First-principles data

Within DD-PBE0 on HSE06 geometries, a complex of scandium at the gallium position and cadmium at the gallium position in wurtzite GaN (No. 186) (charge 0, spin 1/2, about Cs symmetry, nucleus: Ga with 4 N at 1.94 to 1.95 Å, 4.37 Å from the atom with the most spin, mean of 2 alike) is found to have a nuclear quadrupole coupling constant (NQCC) of gallium-69 of 2.49 MHz and a Voronoi atomic spin population ρ of 0.000 electrons. Within r2SCAN on HSE06 geometries, a complex of calcium at the gallium position and carbon at the oxygen position in β-Ga$_2$O$_3$ (No. 12) (charge 0, spin 1/2, on the O site with 3 Ga at a mean 1.91 Å and the Ga site with 6 O at a mean 2.00 Å, about C1 symmetry, nucleus: Ga with 5 O at 1.99 to 2.08 Å and 1 C at 2.06 Å, 2.06 Å from the atom with the most spin) is found to have a nuclear quadrupole coupling constant (NQCC) of gallium-69 of -26.8 MHz and a Voronoi atomic spin population ρ of 0.003 electrons.